Hf4Sn2Bi3Sb3 (Fmm2, no. 42) was studied in BEEF-vdW, where its average DOS within approximately ±0.4 eV of the Fermi level equals 0.427 states/eV per atom and its mixing energy relative to Hf2SnSb3 and Hf2SnBi3 in the P-4m2 structure equals 31.90 meV per atom.

Within DFT (PBEsol), RhPt5 (P2/m, no. 10) is found to have an average DOS within approximately ±0.4 eV of the Fermi level of 1.547 states/eV per atom.

Nb10SnPb (C2/m) (-2.25% uniaxial strain along [100], other dimensions held) was studied in DFT (PBEsol), where its average DOS within approximately ±0.4 eV of the Fermi level equals 0.819 states/eV per atom, its total energy per atom referenced to zero strain equals 6.872 meV per atom and its uniaxial normal stress (compression negative) equals -5.636 GPa.

MoSi5C6 (P3m1, no. 156) was studied in DFT-LDA, where its average DOS within approximately ±0.4 eV of the Fermi level equals 0.183 states/eV per atom.